Calculations on Cu2AsTeSe2 (Cmc21) with r²SCAN yield a Vzz(Cu) of 3.16 ×10²¹ V/m², an EFG asymmetry parameter η at the Cu site of 0.33, an absolute value of the nuclear quadrupole coupling constant of copper of 16.8 MHz, a highest Cu NQR frequency of 8.57 MHz, a Vzz(As) of -10.1 ×10²¹ V/m² and an EFG asymmetry parameter η at the As site of 0.48.
Calculations on Ac2WN4 (C2/m) with r²SCAN yield a Vzz(W) of -20.9 ×10²¹ V/m² and an EFG asymmetry parameter η at the W site of 0.47.
With r²SCAN, we obtain for MnNi4 (Immm) a Vzz(Mn) of 0.75 ×10²¹ V/m², an EFG asymmetry parameter η at the Mn site of 0.66, an absolute value of the nuclear quadrupole coupling constant of manganese of 6.02 MHz and a highest Mn NQR frequency of 1.68 MHz.
With r²SCAN, we obtain for PuReB4 (Pbam) a Vzz(Re) of -4.88 ×10²¹ V/m², an EFG asymmetry parameter η at the Re site of 0.21, an absolute value of the nuclear quadrupole coupling constant of rhenium of 229 MHz and a highest Re NQR frequency of 68.1 MHz.
Calculations on Y2NiGeO6 (P21/c) with r2SCAN+U yield a Vzz(Y) of -7.58 ×10²¹ V/m², an EFG asymmetry parameter η at the Y site of 0.28, a Vzz(Ni) of 1.34 ×10²¹ V/m², an EFG asymmetry parameter η at the Ni site of 0.92, an absolute value of the nuclear quadrupole coupling constant of nickel of 5.25 MHz and a highest Ni NQR frequency of 2.98 MHz.
With r²SCAN, we obtain for Sr2Ir3AgSb4 (P-4m2) a Vzz(Sr) of -1.55 ×10²¹ V/m², an EFG asymmetry parameter η at the Sr site of 0.31, an absolute value of the nuclear quadrupole coupling constant of strontium of 11.4 MHz, a highest Sr NQR frequency of 1.89 MHz, a Vzz(Ag) of 2.18 ×10²¹ V/m² and an EFG asymmetry parameter η at the Ag site of 0.00.
Calculations on Ba5Gd8Zn4O21 (I4/m) with r²SCAN yield a Vzz(Zn) of 3.44 ×10²¹ V/m², an EFG asymmetry parameter η at the Zn site of 0.32, an absolute value of the nuclear quadrupole coupling constant of zinc of 10.1 MHz and a highest Zn NQR frequency of 2.98 MHz.
Calculations on Sc5TiAl3 (P63/mcm) with r²SCAN yield a Vzz(Ti) of -2.36 ×10²¹ V/m², an EFG asymmetry parameter η at the Ti site of 0.05, an absolute value of the nuclear quadrupole coupling constant of titanium of 14.1 MHz, a highest Ti NQR frequency of 3.02 MHz, a Vzz(Al) of -0.90 ×10²¹ V/m² and an EFG asymmetry parameter η at the Al site of 0.68.
Calculations on Ba3(BO3)P (P63/mmc) with r²SCAN yield a Vzz(B) of 2.69 ×10²¹ V/m², an EFG asymmetry parameter η at the B site of 0.00, an absolute value of the nuclear quadrupole coupling constant of boron of 2.64 MHz, a highest B NQR frequency of 1.32 MHz, a Vzz(P) of -1.10 ×10²¹ V/m² and an EFG asymmetry parameter η at the P site of 0.00.
Calculations on CrVMoO6 (P42nm) with r2SCAN+U yield a Vzz(Cr) of -2.83 ×10²¹ V/m², an EFG asymmetry parameter η at the Cr site of 0.75, an absolute value of the nuclear quadrupole coupling constant of chromium of 10.3 MHz, a highest Cr NQR frequency of 5.61 MHz, a Vzz(V) of 5.57 ×10²¹ V/m² and an EFG asymmetry parameter η at the V site of 0.30.
Calculations on La4Rh3Cu (Pmm2) with r²SCAN yield a Vzz(Cu) of 4.97 ×10²¹ V/m², an EFG asymmetry parameter η at the Cu site of 0.27, an absolute value of the nuclear quadrupole coupling constant of copper of 26.4 MHz and a highest Cu NQR frequency of 13.4 MHz.
Calculations on YMgPd2 (P4/mmm) with r²SCAN yield a Vzz(Y) of -1.61 ×10²¹ V/m², an EFG asymmetry parameter η at the Y site of 0.00, a Vzz(Mg) of 0.41 ×10²¹ V/m², an EFG asymmetry parameter η at the Mg site of 0.00, an absolute value of the nuclear quadrupole coupling constant of magnesium of 1.96 MHz and a highest Mg NQR frequency of 0.589 MHz.
With r2SCAN+rVV10, we obtain for ordered In0.75Al0.25As (P-43m) a Vzz(In) of 3.11 ×10²¹ V/m², an EFG asymmetry parameter η at the In site of 0.00, an absolute value of the nuclear quadrupole coupling constant of indium of 58.1 MHz, a highest In NQR frequency of 9.69 MHz, a Vzz(Al) of 0.00 ×10²¹ V/m² and a Vzz(As) of -2.10 ×10²¹ V/m².
Calculations on Rb2ZrTe3 (P21/c) with r2SCAN+rVV10 yield a Vzz(Zr) of -3.14 ×10²¹ V/m², an EFG asymmetry parameter η at the Zr site of 0.30, an absolute value of the nuclear quadrupole coupling constant of zirconium of 13.4 MHz and a highest Zr NQR frequency of 3.94 MHz.
Calculations on Cs2TcBr5F (I4mm) with r2SCAN+rVV10 yield a Vzz(Cs) of 3.15 ×10²¹ V/m², an EFG asymmetry parameter η at the Cs site of 0.02, an absolute value of the nuclear quadrupole coupling constant of cesium of 0.261 MHz, a highest Cs NQR frequency of 0.056 MHz, a Vzz(Tc) of -5.69 ×10²¹ V/m² and an EFG asymmetry parameter η at the Tc site of 0.00.
With r2SCAN+U+rVV10, we obtain for AuCrI4 (C2/c) a Vzz(Cr) of -0.22 ×10²¹ V/m², an EFG asymmetry parameter η at the Cr site of 0.58, an absolute value of the nuclear quadrupole coupling constant of chromium of 0.790 MHz and a highest Cr NQR frequency of 0.416 MHz.
With r2SCAN+U+rVV10, we obtain for Ag2CuPdCl6 (P1) a Vzz(Cu) of -8.21 ×10²¹ V/m², an EFG asymmetry parameter η at the Cu site of 0.19, an absolute value of the nuclear quadrupole coupling constant of copper of 43.7 MHz and a highest Cu NQR frequency of 22.0 MHz.
With r²SCAN, we obtain for La2(CN2)3 (R-3c) a Vzz(N) of 1.22 ×10²¹ V/m², an EFG asymmetry parameter η at the N site of 0.37, an absolute value of the nuclear quadrupole coupling constant of nitrogen of 0.605 MHz and a highest N NQR frequency of 0.510 MHz.
With r²SCAN, we obtain for Ti2MnNiPd2Al2 (P-4m2) a Vzz(Ti) of -0.81 ×10²¹ V/m², an EFG asymmetry parameter η at the Ti site of 0.72, an absolute value of the nuclear quadrupole coupling constant of titanium of 4.85 MHz, a highest Ti NQR frequency of 0.983 MHz, a Vzz(Mn) of -0.21 ×10²¹ V/m² and an EFG asymmetry parameter η at the Mn site of 0.00.
With r²SCAN, we obtain for Mg5Al (P-62m) a Vzz(Al) of -0.20 ×10²¹ V/m², an EFG asymmetry parameter η at the Al site of 0.00, an absolute value of the nuclear quadrupole coupling constant of aluminum of 0.699 MHz and a highest Al NQR frequency of 0.210 MHz.
Calculations on SrLa2O4 (Pnma) with r²SCAN yield a Vzz(Sr) of 4.65 ×10²¹ V/m², an EFG asymmetry parameter η at the Sr site of 0.35, an absolute value of the nuclear quadrupole coupling constant of strontium of 34.3 MHz and a highest Sr NQR frequency of 5.65 MHz.
Calculations on Cd5MnBr12 (C2/m) with r2SCAN+U+rVV10 yield a Vzz(Mn) of 0.27 ×10²¹ V/m², an EFG asymmetry parameter η at the Mn site of 0.03, an absolute value of the nuclear quadrupole coupling constant of manganese of 2.12 MHz and a highest Mn NQR frequency of 0.635 MHz.
With r²SCAN, we obtain for RbZn4(BO3)3 (P2/c) a Vzz(Rb) of 7.08 ×10²¹ V/m², an EFG asymmetry parameter η at the Rb site of 0.28, an absolute value of the nuclear quadrupole coupling constant of rubidium of 22.9 MHz and a highest Rb NQR frequency of 11.6 MHz.
With r2SCAN+rVV10, we obtain for C2H4NaO6P (P2/c) a Vzz(P) of 4.58 ×10²¹ V/m² and an EFG asymmetry parameter η at the P site of 0.99.